crystal & symmetry & system & theory & calculated electronic band gap [eV] \\
\hline
monoclinic Sr$_{4}$Sb$_{2}$O$_{9}$ & P2$_{1}$/c, #14 & start: r²SCAN & GW (G0W0 from r2SCAN) & 4.02 \\